Relaxed structures from a DFT study of interstitial O in Ge4Se3S (P-1)

They can include metastable forms and reference structures, such as a clean host or a free molecule. Learned potentials proposed many of the starting structures, and made any amorphous part.

A periodic cell (Ge32OS8Se24, charge -2), relaxed in r2SCAN+rVV10 with forces of up to 0.10 eV/Å left:
65
Lattice="-11.7588 0.0165 -0.0215 3.5389 -2.9523 -10.8487 -3.7098 -11.5476 0.0072" pbc="T T T"
Ge -11.78 -13.342 -9.609
Ge -1.143 -7.66 -9.636
Ge -5.896 -13.47 -9.461
Ge -6.987 -7.546 -9.498
Ge -3.481 -10.702 -9.419
Ge -9.325 -10.41 -9.37
Ge -4.438 -4.873 -9.443
Ge 1.415 -4.817 -9.4
Se -2.51 -13.793 -9.29
Se -0.116 -10.82 -9.275
Se -3.615 -8.189 -9.257
Se -9.51 -7.85 -9.31
Se -1.12 -5.132 -9.293
Se -6.011 -10.949 -9.184
Se -8.347 -13.918 -9.122
Se -6.951 -5.05 -9.105
S -3.78 -5.413 -7.167
S -2.974 -10.997 -7.064
S -9.002 -10.585 -7.058
Se -0.688 -7.996 -7.062
S -10.145 -5.058 -7.096
Se -7.73 -2.026 -7.117
Se -6.481 -7.94 -7.024
Se -1.678 -2.333 -7.008
Ge -0.585 -10.534 -6.777
Ge -3.892 -7.725 -6.782
Ge -9.941 -7.413 -6.792
Ge -1.44 -4.914 -6.795
Ge 0.838 -1.876 -6.779
Ge -6.669 -10.457 -6.715
Ge -7.339 -4.512 -6.566
Ge -5.184 -1.929 -6.588
O -5.619 -3.713 -6.004
Ge -10.242 -9.8 -4.179
Ge -7.909 -6.941 -4.221
Ge -2.028 -6.947 -4.177
Ge -11.288 -3.959 -4.163
Ge -8.989 -1.176 -4.165
Ge -3.129 -1.152 -4.192
Ge -4.386 -9.737 -4.148
Ge -5.538 -3.919 -4.06
Se -11.269 -6.505 -3.851
Se -5.385 -6.541 -3.926
S -3.082 -3.56 -3.873
Se -10.177 -12.363 -3.817
Se -4.309 -12.279 -3.842
S -7.875 -9.362 -3.821
S -2.001 -9.353 -3.791
S -8.912 -3.559 -3.77
Se -10.773 -9.372 -1.659
Se -4.913 -9.351 -1.651
Se -8.342 -6.472 -1.665
Se -2.5 -6.442 -1.682
Se -11.867 -3.576 -1.681
Se -9.429 -0.677 -1.661
Se -3.558 -0.704 -1.65
Ge -2.662 -3.909 -1.511
Ge -13.286 -9.693 -1.437
Ge -7.428 -9.724 -1.433
Ge -5.007 -6.798 -1.425
Ge -10.828 -6.847 -1.34
Ge -8.479 -3.942 -1.333
Ge -0.178 -1.071 -1.349
Se -5.993 -3.589 -1.249
Ge -6.051 -1.081 -1.245

A periodic cell (Ge32OS8Se24), relaxed in r2SCAN+rVV10 with forces of up to 0.23 eV/Å left:
65
Lattice="-11.7588 0.0165 -0.0215 3.5389 -2.9523 -10.8487 -3.7098 -11.5476 0.0072" pbc="T T T"
Ge -11.735 -13.458 -9.551
Ge -5.895 -13.452 -9.551
Ge -6.973 -7.512 -9.584
Ge -3.44 -10.616 -9.452
Ge -9.312 -10.472 -9.488
Ge -1.084 -7.686 -9.533
Ge -4.598 -4.786 -9.522
Se -8.376 -13.794 -9.27
Se -2.482 -13.822 -9.268
Se -5.95 -10.925 -9.256
Se -0.076 -10.9 -9.282
Se -3.583 -8.082 -9.316
Se -9.483 -7.925 -9.298
Se -1.199 -5.159 -9.335
Ge 1.359 -4.836 -9.343
Se -7.05 -5.068 -9.16
S -4.04 -5.206 -7.168
S -2.986 -10.964 -7.086
S -8.879 -10.787 -7.133
Se -6.52 -7.956 -7.085
Se -1.72 -2.279 -7.067
Se -7.605 -2.047 -7.053
Se -0.697 -8.008 -7.036
S -10.172 -5.075 -7.031
Ge -6.501 -10.467 -6.78
Ge -0.609 -10.542 -6.771
Ge -3.996 -7.576 -6.832
Ge -9.954 -7.389 -6.752
Ge -1.649 -4.841 -6.848
Ge 0.789 -1.85 -6.793
Ge -8.792 -13.222 -6.732
Ge -7.366 -4.412 -6.107
O -5.983 -3.562 -5.101
Ge 0.415 -4.045 -4.312
Ge -12.73 -12.639 -4.229
Ge -4.346 -9.834 -4.193
Ge -10.281 -9.69 -4.185
Ge -2.012 -7.017 -4.245
Ge -7.962 -6.92 -4.194
Ge -3.129 -1.16 -4.2
Se -10.205 -12.216 -3.895
Se -11.263 -6.55 -3.904
S -8.97 -3.55 -3.934
Se -4.328 -12.349 -3.822
S -1.965 -9.413 -3.832
S -7.874 -9.305 -3.846
Se -5.367 -6.603 -3.792
S -3.014 -3.611 -3.756
Ge -5.161 -4.238 -3.717
Se -10.768 -9.351 -1.679
Se -4.861 -9.434 -1.681
Se -2.4 -6.564 -1.666
Se -8.366 -6.433 -1.688
Se -11.768 -3.648 -1.746
Se -9.423 -0.72 -1.71
Se -3.581 -0.664 -1.7
Se -6.021 -3.527 -1.617
Ge -13.283 -9.731 -1.456
Ge -7.397 -9.69 -1.463
Ge -8.593 -3.926 -1.532
Ge -10.87 -6.821 -1.358
Ge -6.075 -0.932 -1.405
Ge -0.13 -1.157 -1.265
Ge -4.863 -6.965 -1.182
Ge -2.449 -4.077 -1.21

A periodic cell (Ge32OS8Se24, charge -1, atomic moments summing to 0.7 μB), relaxed in r2SCAN+rVV10 with forces of up to 0.11 eV/Å left:
65
Lattice="-11.7588 0.0165 -0.0215 3.5389 -2.9523 -10.8487 -3.7098 -11.5476 0.0072" pbc="T T T"
Ge -11.772 -13.389 -9.588
Ge -1.073 -7.704 -9.556
Ge -5.94 -13.458 -9.481
Ge -6.97 -7.534 -9.517
Ge -4.499 -4.802 -9.471
Ge -3.468 -10.674 -9.428
Ge -9.305 -10.445 -9.377
Ge 1.398 -4.821 -9.396
Se -2.512 -13.806 -9.289
Se -0.097 -10.859 -9.272
Se -3.572 -8.149 -9.287
Se -9.49 -7.878 -9.313
Se -1.134 -5.166 -9.311
Se -5.997 -10.931 -9.2
Se -8.387 -13.867 -9.087
Se -6.985 -5.05 -9.105
S -3.869 -5.328 -7.175
S -2.979 -10.99 -7.072
S -8.977 -10.648 -7.056
S -10.132 -5.076 -7.083
Se -7.734 -2.07 -7.083
Se -0.666 -8.015 -7.039
Se -6.482 -7.941 -7.039
Se -1.702 -2.311 -7.028
Ge -0.589 -10.562 -6.778
Ge -3.922 -7.666 -6.813
Ge -9.912 -7.432 -6.795
Ge -1.521 -4.879 -6.822
Ge 0.808 -1.871 -6.788
Ge -6.634 -10.459 -6.73
Ge -7.417 -4.545 -6.481
Ge -5.231 -1.884 -6.473
O -5.76 -3.659 -5.669
Ge -11.271 -4.013 -4.269
Ge -6.841 -12.665 -4.166
Ge -10.253 -9.761 -4.208
Ge -4.365 -9.756 -4.175
Ge -2.01 -6.984 -4.207
Ge -7.966 -6.911 -4.204
Ge -8.992 -1.174 -4.212
Se -11.256 -6.538 -3.868
Se -5.391 -6.523 -3.911
Ge -5.323 -4.037 -3.921
Se -10.191 -12.311 -3.843
Se -4.327 -12.283 -3.841
S -1.981 -9.382 -3.805
S -7.875 -9.326 -3.837
S -8.884 -3.582 -3.845
S -3.009 -3.566 -3.85
Se -10.772 -9.381 -1.676
Se -4.91 -9.344 -1.679
Se -8.34 -6.456 -1.666
Se -2.448 -6.479 -1.687
Se -11.826 -3.604 -1.734
Se -9.424 -0.707 -1.689
Se -3.569 -0.673 -1.65
Ge -13.281 -9.721 -1.44
Ge -7.432 -9.684 -1.45
Ge -4.949 -6.827 -1.372
Ge -2.568 -3.956 -1.439
Ge -8.553 -3.923 -1.421
Se -6.056 -3.512 -1.4
Ge -10.833 -6.855 -1.337
Ge -0.158 -1.103 -1.337
Ge -6.072 -0.984 -1.285

A periodic cell (Ge32OS8Se24), relaxed in r2SCAN+rVV10 with forces of up to 0.29 eV/Å left:
65
Lattice="-11.7588 0.0165 -0.0215 3.5389 -2.9523 -10.8487 -3.7098 -11.5476 0.0072" pbc="T T T"
Ge -11.809 -13.391 -9.613
Ge -5.869 -13.457 -9.479
Ge -9.376 -10.58 -9.457
Ge -6.976 -7.698 -9.534
Ge -1.068 -7.624 -9.503
Ge 1.342 -4.684 -9.466
Ge -3.404 -10.591 -9.417
Ge -4.521 -4.813 -9.443
Se -8.398 -13.824 -9.317
Se -5.943 -10.915 -9.269
Se -9.472 -8.043 -9.252
Se -3.579 -8.025 -9.267
Se -7.04 -5.168 -9.3
Se -1.185 -5.068 -9.271
Se -2.499 -13.75 -9.185
Se -0.101 -10.915 -9.179
S -8.855 -10.975 -7.101
S -4.1 -5.162 -7.08
S -9.944 -5.109 -7.124
Se -7.587 -2.257 -7.134
S -3.023 -10.833 -7.044
Se -6.534 -8.021 -7.039
Se -0.686 -7.884 -7.022
Se -1.851 -2.172 -6.999
Ge -6.483 -10.582 -6.794
Ge -4.013 -7.577 -6.767
Ge -9.95 -7.504 -6.768
Ge -7.555 -4.761 -6.825
Ge -1.718 -4.675 -6.76
Ge -5.069 -1.855 -6.833
Ge -12.412 -10.545 -6.536
Ge -2.846 -13.169 -6.375
O -13.246 -12.134 -5.132
Ge -3.133 -1.202 -4.272
Ge -10.261 -9.691 -4.176
Ge -4.395 -9.701 -4.205
Ge -7.895 -6.971 -4.221
Ge -2.071 -6.859 -4.19
Ge -5.432 -4.017 -4.208
Ge 0.375 -3.922 -4.152
Se -4.361 -12.269 -3.905
Se -5.387 -6.54 -3.851
Se -11.288 -6.43 -3.881
Se -10.139 -12.279 -3.814
S -7.891 -9.37 -3.805
S -2.008 -9.269 -3.85
S -8.931 -3.557 -3.788
S -3.057 -3.606 -3.841
Ge -8.734 -1.31 -3.772
Se -4.889 -9.388 -1.689
Se -10.804 -9.298 -1.696
Se -8.342 -6.475 -1.693
Se -2.473 -6.463 -1.655
Se -5.917 -3.645 -1.662
Se -11.874 -3.533 -1.684
Se -3.519 -0.729 -1.706
Se -9.512 -0.613 -1.622
Ge -13.325 -9.551 -1.508
Ge -7.392 -9.749 -1.397
Ge -10.852 -6.776 -1.365
Ge -2.637 -3.927 -1.441
Ge -0.305 -1.042 -1.394
Ge -4.962 -6.869 -1.308
Ge -8.405 -3.998 -1.309
Ge -5.956 -1.147 -1.193

A periodic cell (Ge32OS8Se24, charge -2), relaxed in r2SCAN+rVV10 with forces of up to 0.18 eV/Å left:
65
Lattice="-11.7588 0.0165 -0.0215 3.5389 -2.9523 -10.8487 -3.7098 -11.5476 0.0072" pbc="T T T"
O -9.894 -12.35 -10.356
Ge -11.599 -13.161 -9.73
Ge -9.438 -10.619 -9.645
Ge -1.071 -7.714 -9.533
Ge -7.141 -7.601 -9.509
Ge -5.652 -13.622 -9.417
Ge -3.391 -10.698 -9.399
Ge 1.364 -4.672 -9.381
Se -3.574 -8.131 -9.26
Ge -4.417 -4.985 -9.335
Se -2.623 -13.701 -9.154
Se -5.921 -11.064 -9.243
Se -9.606 -7.719 -9.193
Se -6.979 -5.101 -9.171
Se -1.165 -5.148 -9.234
Se -0.217 -10.717 -9.114
Se -4.413 -2.542 -9.111
S -8.844 -11.061 -7.195
Se -7.533 -2.124 -7.15
S -3.082 -10.916 -7.003
Se -6.566 -8.073 -7.047
Se -0.696 -7.867 -7.013
S -4.035 -5.34 -6.987
S -9.988 -4.932 -7.007
Se -1.716 -2.294 -6.898
Ge -6.512 -10.626 -6.81
Ge -4.027 -7.753 -6.773
Ge -9.909 -7.374 -6.753
Ge -2.904 -13.36 -6.702
Ge -1.645 -4.87 -6.724
Ge -7.571 -4.612 -6.726
Ge -5.045 -1.854 -6.726
Ge -0.736 -10.397 -6.528
Ge -4.312 -9.8 -4.307
Ge -2.007 -6.99 -4.289
S -1.959 -9.376 -4.194
Ge -3.069 -1.208 -4.163
Ge -12.755 -12.611 -4.051
Ge -10.312 -9.669 -4.071
Ge -7.928 -6.903 -4.134
Ge -5.447 -3.989 -4.137
Ge 0.415 -3.953 -4.124
Se -11.263 -6.493 -3.861
Se -4.267 -12.325 -3.788
Se -10.218 -12.209 -3.816
S -7.909 -9.303 -3.781
Se -5.407 -6.514 -3.81
S -3.065 -3.617 -3.767
S -8.972 -3.507 -3.801
Se -4.821 -9.387 -1.71
Se -2.444 -6.56 -1.688
Se -5.995 -3.552 -1.652
Se -3.551 -0.686 -1.658
Se -10.776 -9.319 -1.577
Se -8.368 -6.407 -1.639
Se -11.851 -3.591 -1.634
Se -9.412 -0.68 -1.536
Ge -7.345 -9.703 -1.431
Ge -13.353 -9.606 -1.436
Ge -2.597 -4.016 -1.393
Ge -8.516 -3.865 -1.428
Ge -4.928 -6.898 -1.295
Ge -10.87 -6.786 -1.319
Ge -6.052 -1.03 -1.333
Ge -0.155 -1.056 -1.242

A periodic cell (Ge32OS8Se24), relaxed in r2SCAN+rVV10 with forces of up to 0.20 eV/Å left:
65
Lattice="-11.7588 0.0165 -0.0215 3.5389 -2.9523 -10.8487 -3.7098 -11.5476 0.0072" pbc="T T T"
Ge -6.734 -7.361 -10.295
Ge -11.788 -13.427 -9.525
Ge -5.913 -13.364 -9.501
Ge -9.387 -10.458 -9.433
Ge -3.507 -10.541 -9.38
Ge -1.094 -7.722 -9.44
Ge 1.341 -4.83 -9.409
Ge -4.492 -4.736 -9.406
Se -9.565 -7.983 -9.28
Se -7.012 -5.047 -9.256
Se -2.524 -13.833 -9.207
Se -8.392 -13.736 -9.204
Se -6.018 -10.855 -9.165
Se -0.147 -10.935 -9.176
Se -1.171 -5.183 -9.188
Se -3.65 -8.031 -9.113
S -9.941 -5.167 -7.074
S -3.034 -10.96 -7.016
S -8.942 -10.878 -7.045
Se -6.578 -7.981 -6.976
S -4.081 -5.127 -6.976
Se -7.642 -2.24 -7.022
Se -1.761 -2.226 -7.011
Se -0.693 -8.018 -6.936
Ge -9.898 -7.608 -6.854
Ge -7.564 -4.796 -6.798
Ge -2.957 -13.371 -6.72
Ge -8.848 -13.285 -6.727
Ge -0.652 -10.561 -6.694
Ge -6.554 -10.5 -6.662
Ge -1.693 -4.759 -6.705
Ge -4.072 -7.571 -6.617
Ge -7.694 -7.183 -4.721
Ge -5.326 -4.069 -4.313
Ge -10.252 -9.744 -4.169
Ge -12.764 -12.613 -4.111
Ge -4.395 -9.731 -4.127
Ge -2.073 -6.911 -4.129
Ge 0.331 -4.022 -4.091
Ge -3.157 -1.165 -4.15
S -7.848 -9.487 -3.878
Se -5.306 -6.569 -3.853
S -8.996 -3.549 -3.876
Se -10.258 -12.282 -3.822
Se -4.361 -12.281 -3.804
S -2.02 -9.323 -3.784
Se -11.287 -6.496 -3.838
S -3.025 -3.587 -3.791
Ge -8.195 -4.268 -1.886
Se -10.783 -9.348 -1.655
Se -8.333 -6.597 -1.735
Se -5.924 -3.614 -1.695
Se -4.923 -9.375 -1.625
Se -2.492 -6.473 -1.596
Se -11.947 -3.537 -1.61
Se -3.634 -0.719 -1.626
Se -9.495 -0.621 -1.641
Ge -7.445 -9.719 -1.474
Ge -13.326 -9.647 -1.429
Ge -2.683 -3.958 -1.378
Ge -4.999 -6.852 -1.296
Ge -10.847 -6.836 -1.337
Ge -6.132 -1.052 -1.316
Ge -0.233 -0.991 -1.301
O -9.057 -3.478 -0.581

A periodic cell (Ge32OS8Se24), relaxed in r2SCAN+rVV10 with forces of up to 0.22 eV/Å left:
65
Lattice="-11.7588 0.0165 -0.0215 3.5389 -2.9523 -10.8487 -3.7098 -11.5476 0.0072" pbc="T T T"
Ge -9.285 -10.266 -10.327
Ge -7.076 -7.686 -9.83
Ge -11.799 -13.354 -9.485
Ge -1.12 -7.709 -9.458
Ge -5.926 -13.401 -9.438
Ge 1.324 -4.803 -9.393
Ge -4.605 -4.719 -9.424
Ge -3.454 -10.642 -9.332
Se -9.522 -7.943 -9.281
Se -0.23 -10.888 -9.233
Se -3.613 -8.091 -9.16
Se -1.2 -5.172 -9.189
Se -7.098 -5.073 -9.232
Se -2.537 -13.838 -9.142
Se -8.414 -13.737 -9.13
Se -6.01 -10.909 -9.053
S -4.111 -5.157 -7.056
S -3.013 -10.969 -6.956
Se -6.539 -8.012 -6.976
Se -0.634 -8.026 -6.961
S -9.969 -5.179 -7.045
Se -7.662 -2.191 -6.974
S -8.864 -10.937 -6.889
Se -1.769 -2.261 -6.949
Ge -0.591 -10.597 -6.799
Ge -9.883 -7.599 -6.793
Ge -7.588 -4.742 -6.772
Ge -4.039 -7.558 -6.693
Ge -1.731 -4.794 -6.719
Ge 0.753 -1.835 -6.657
Ge -6.484 -10.564 -6.562
Ge -5.127 -1.792 -6.62
Ge -9.927 -10.057 -4.78
Ge -7.645 -7.156 -4.603
Ge -2.124 -7.007 -4.164
Ge -4.41 -9.75 -4.096
Ge -5.468 -3.982 -4.112
Ge -3.131 -1.169 -4.083
Ge -8.987 -1.142 -4.144
Ge 0.392 -3.884 -4.047
S -7.69 -9.492 -3.885
Se -11.321 -6.455 -3.918
Se -10.166 -12.435 -3.829
Se -4.33 -12.278 -3.757
S -2.005 -9.354 -3.775
Se -5.289 -6.531 -3.804
S -9.002 -3.544 -3.753
S -3.093 -3.585 -3.722
Ge -10.509 -7.141 -1.781
Se -10.734 -9.474 -1.737
Se -8.259 -6.494 -1.702
Se -4.909 -9.378 -1.578
Se -2.551 -6.439 -1.582
Se -6.022 -3.636 -1.592
Se -11.887 -3.508 -1.583
Se -3.575 -0.708 -1.575
Se -9.429 -0.65 -1.615
Ge -7.444 -9.708 -1.452
Ge -13.254 -9.677 -1.435
Ge -8.532 -3.969 -1.391
Ge -2.664 -3.865 -1.348
Ge -6.067 -1.094 -1.283
Ge -5.041 -6.879 -1.244
Ge -0.185 -0.992 -1.239
O -11.391 -6.374 -0.446

A periodic cell (Ge72OS18Se54), relaxed in r2SCAN+rVV10:
145
Lattice="7.2487 8.5952 -10.8559 7.1351 8.7137 10.8612 10.3895 -8.62 10.8881" pbc="T T T"
S 5.539 6.362 -7.073
Se 7.878 9.288 -7.007
Ge 7.922 6.713 -6.742
Ge 10.092 7.566 -4.155
Ge 7.594 4.637 -4.148
S 6.599 7.895 -3.873
Se 9.097 10.785 -3.896
Se 10.114 5.024 -3.846
S 12.458 7.96 -3.806
Se 4.708 2.192 -1.659
Se 10.6 2.165 -1.658
Se 13.042 5.042 -1.697
Se 9.541 7.928 -1.667
Se 7.15 5.063 -1.634
Se 11.957 10.824 -1.638
Ge 7.022 7.589 -1.481
Ge 2.177 1.869 -1.445
Ge 8.058 1.887 -1.449
Ge 13.923 1.852 -1.43
Ge 12.893 7.562 -1.439
Ge 9.457 10.453 -1.359
Ge 11.804 13.356 -1.428
Ge 4.639 4.725 -1.349
Ge 10.555 4.702 -1.349
Ge 10.848 6.836 1.346
Ge 17.836 1.03 1.381
Ge 6.087 1.063 1.357
Ge 11.951 1.063 1.363
Ge 8.508 3.929 1.438
Ge 14.381 3.909 1.426
Ge 16.736 6.818 1.35
Ge 13.274 9.688 1.424
Ge 15.73 12.548 1.378
Se 3.581 0.688 1.63
Se 9.457 0.73 1.636
Se 15.335 0.653 1.638
Se 5.985 3.602 1.64
Se 17.752 3.568 1.643
Se 14.228 6.446 1.613
Se 8.345 6.469 1.618
Se 16.605 9.341 1.636
Se 10.745 9.366 1.643
Se 13.148 12.217 1.608
Se 15.611 15.098 1.644
Se 11.858 3.589 1.651
S 4.188 -2.24 3.796
S 14.832 3.548 3.799
S 3.076 3.578 3.797
S 8.937 3.578 3.813
Se 5.388 6.507 3.842
Se 11.264 6.493 3.848
Se 17.148 6.483 3.846
S 7.833 9.327 3.812
S 13.705 9.309 3.796
S 10.018 -2.192 3.853
Se 6.503 0.692 3.851
Se 12.37 0.704 3.855
Se 16.039 12.232 3.883
Se 10.18 12.258 3.863
Ge 6.576 -1.901 4.087
Ge 3.164 1.139 4.109
Ge 9.009 1.138 4.119
Ge 14.883 1.117 4.111
Ge 11.31 3.946 4.13
Ge 17.213 3.931 4.105
Ge 5.465 3.968 4.12
Ge 7.908 6.905 4.112
Ge 13.787 6.89 4.097
Ge 10.214 9.709 4.131
Ge 16.086 9.69 4.117
Ge 12.723 12.636 4.081
Ge 12.395 -1.859 4.159
Ge 17.016 1.64 6.509
Ge 6.283 -4.034 6.59
Ge 19.449 4.704 6.619
Ge 8.697 -1.024 6.704
Ge 14.583 -1.046 6.706
Ge 5.15 1.782 6.715
Ge 10.977 1.796 6.72
Ge 13.364 4.748 6.741
Ge 7.568 4.764 6.71
Ge 9.881 7.583 6.739
Ge 12.373 10.553 6.713
Ge 18.273 10.564 6.707
Ge 12.074 -3.96 6.757
Ge 15.752 7.702 6.776
Se 8.772 -3.575 7.021
Se 14.611 -3.57 7.039
Se 7.661 2.216 7.013
Se 13.512 2.225 6.996
S 15.799 5.18 6.982
Se 12.409 7.998 7.021
Se 18.272 7.997 7.011
S 14.762 10.92 7.038
S 11.074 -0.623 7.055
S 21.763 5.125 7.081
S 9.943 5.157 7.078
S 20.661 10.866 7.052
Ge 16.591 4.465 8.974
Se 16.492 2.096 9.133
Se 9.209 -6.436 9.237
Se 8.168 -0.679 9.203
Se 14.038 -0.652 9.206
Se 10.562 2.247 9.219
Se 7.044 5.126 9.197
Se 18.867 5.109 9.178
Se 12.829 5.153 9.216
Se 9.45 8.038 9.229
Se 15.325 8.068 9.247
Se 11.647 -3.513 9.254
Se 21.173 8.007 9.256
Ge 11.497 -0.974 9.432
Ge 9.13 -3.894 9.53
Ge 8.056 1.85 9.517
Ge 13.921 1.857 9.485
Ge 10.333 4.779 9.457
Ge 6.943 7.663 9.502
Ge 12.81 7.71 9.523
Ge 18.662 7.709 9.508
O 15.683 5.138 10.306
Ge 14.517 4.243 11.53
Ge 15.372 -1.74 12.233
Ge 13.036 -4.67 12.316
Ge 17.778 1.095 12.343
Ge 11.877 1.205 12.258
Ge 20.145 3.96 12.27
Ge 10.886 6.842 12.311
Ge 22.605 6.814 12.32
Ge 16.774 6.891 12.319
Se 11.654 3.695 12.388
Se 12.863 -2.126 12.492
Se 15.26 0.779 12.532
Se 20.077 6.501 12.531
Se 14.245 6.612 12.469
Se 17.639 3.617 12.571
S 12.312 0.787 14.633
Se 14.659 3.7 14.693
Ge 11.382 4.018 14.845
Ge 12.419 -1.633 14.959
Ge 14.693 1.212 15.028
Ge 17.124 4.07 15.07
Ge 14.406 -1.02 17.61
Ge 16.873 1.95 17.604
Se 16.913 -0.61 17.898
S 19.258 2.326 17.944

A periodic cell (Ge32OS8Se24, charge -2), relaxed in r2SCAN+rVV10 with forces of up to 0.19 eV/Å left:
65
Lattice="-11.7588 0.0165 -0.0215 3.5389 -2.9523 -10.8487 -3.7098 -11.5476 0.0072" pbc="T T T"
Ge -11.746 -13.502 -9.534
Ge -5.96 -13.351 -9.511
Ge -7.051 -7.66 -9.498
Ge -1.234 -7.594 -9.533
Ge 1.329 -4.892 -9.451
Ge -9.313 -10.653 -9.404
Se -3.724 -7.666 -9.369
Ge -4.518 -4.711 -9.362
Se -2.493 -13.915 -9.276
Se -8.464 -13.657 -9.276
Se -0.114 -11.002 -9.306
Se -6.107 -10.876 -9.305
Se -9.559 -8.068 -9.32
Se -7.076 -5.114 -9.272
Se -1.176 -5.101 -9.168
Ge -3.571 -10.341 -8.801
O -4.386 -9.598 -7.241
S -8.997 -10.87 -7.071
Se -0.768 -8.149 -7.065
S -9.96 -5.26 -7.109
Se -6.752 -7.828 -6.978
S -4.211 -4.827 -7.038
Se -7.656 -2.268 -7.027
Se -1.677 -2.138 -7.022
Ge -8.818 -13.212 -6.777
Ge -12.079 -10.731 -6.807
Ge -6.157 -10.326 -6.767
Ge -9.988 -7.689 -6.839
Ge -4.154 -7.705 -6.837
Ge -7.579 -4.843 -6.781
Ge 0.954 -2.187 -6.764
S -2.556 -11.457 -6.708
Ge -1.883 -4.646 -6.692
Ge -10.282 -9.786 -4.221
Ge -2.121 -6.953 -4.178
Ge -5.525 -3.959 -4.193
Ge -3.172 -1.135 -4.188
Ge -4.43 -9.762 -4.086
Ge -8.008 -6.929 -4.129
Ge 0.375 -4.013 -4.143
Ge -9.033 -1.227 -4.115
Se -11.356 -6.533 -3.859
Se -10.223 -12.314 -3.825
Se -4.358 -12.292 -3.79
S -2.056 -9.359 -3.766
S -7.91 -9.348 -3.795
Se -5.489 -6.498 -3.832
S -8.993 -3.642 -3.785
S -3.135 -3.548 -3.829
Se -10.832 -9.383 -1.704
Se -2.578 -6.445 -1.656
Se -11.927 -3.587 -1.663
Se -6.019 -3.586 -1.681
Se -4.975 -9.342 -1.625
Se -8.411 -6.508 -1.618
Se -9.484 -0.704 -1.627
Se -3.608 -0.694 -1.649
Ge -13.336 -9.716 -1.421
Ge -7.501 -9.707 -1.425
Ge -8.535 -3.974 -1.403
Ge -2.695 -3.921 -1.444
Ge -10.922 -6.875 -1.339
Ge -5.072 -6.796 -1.318
Ge -6.094 -1.064 -1.308
Ge -0.227 -1.084 -1.298

A periodic cell (Ge32OS8Se24), relaxed in r2SCAN+rVV10 with forces of up to 0.10 eV/Å left:
65
Lattice="-11.7588 0.0165 -0.0215 3.5389 -2.9523 -10.8487 -3.7098 -11.5476 0.0072" pbc="T T T"
Ge -11.739 -13.433 -9.566
Ge -5.947 -13.455 -9.517
Ge -1.05 -7.71 -9.529
Ge -6.952 -7.538 -9.539
Ge -4.541 -4.767 -9.499
Ge -3.462 -10.643 -9.444
Ge -9.289 -10.499 -9.388
Ge 1.395 -4.826 -9.383
Se -2.49 -13.82 -9.277
Se -0.078 -10.898 -9.27
Se -3.559 -8.103 -9.323
Se -9.465 -7.926 -9.297
Se -1.147 -5.175 -9.334
Se -5.983 -10.926 -9.218
Se -8.388 -13.833 -9.118
Se -7.011 -5.067 -9.122
S -3.967 -5.251 -7.163
S -2.99 -10.97 -7.085
S -8.937 -10.74 -7.056
Se -6.488 -7.955 -7.059
S -10.083 -5.085 -7.057
Se -7.688 -2.112 -7.056
Se -0.657 -8.011 -7.029
Se -1.723 -2.289 -7.05
Ge -0.603 -10.559 -6.778
Ge -3.948 -7.62 -6.838
Ge -9.9 -7.444 -6.782
Ge -1.601 -4.849 -6.847
Ge 0.783 -1.855 -6.792
Ge -6.586 -10.48 -6.747
Ge -7.458 -4.563 -6.407
Ge -5.216 -1.846 -6.427
O -5.919 -3.537 -5.269
Ge 0.437 -4.03 -4.269
Ge -12.745 -12.669 -4.223
Ge -6.839 -12.662 -4.189
Ge -4.345 -9.796 -4.207
Ge -10.292 -9.668 -4.2
Ge -1.991 -7.007 -4.234
Ge -7.989 -6.899 -4.202
Se -10.225 -12.201 -3.893
Se -5.376 -6.556 -3.859
Se -11.248 -6.536 -3.877
S -8.955 -3.564 -3.907
Se -4.333 -12.319 -3.839
S -1.968 -9.401 -3.819
S -7.89 -9.285 -3.847
Ge -5.164 -4.191 -3.824
S -2.998 -3.584 -3.788
Se -10.767 -9.364 -1.668
Se -4.879 -9.383 -1.7
Se -2.413 -6.533 -1.675
Se -8.356 -6.431 -1.684
Se -11.793 -3.609 -1.729
Se -6.012 -3.527 -1.69
Se -9.439 -0.712 -1.695
Se -3.586 -0.638 -1.696
Ge -7.412 -9.652 -1.465
Ge -8.58 -3.914 -1.525
Ge -13.284 -9.725 -1.439
Ge -6.072 -0.934 -1.397
Ge -4.886 -6.902 -1.259
Ge -10.855 -6.832 -1.332
Ge -2.491 -4.035 -1.291
Ge -0.163 -1.111 -1.308
